Calculated properties

According to DFT-r2SCAN, L12 NbIr3 has a density of states within about 0.2 eV of the Fermi level of 0.353 states/eV per atom and a mean Fermi velocity of 6.445 10⁵ m/s.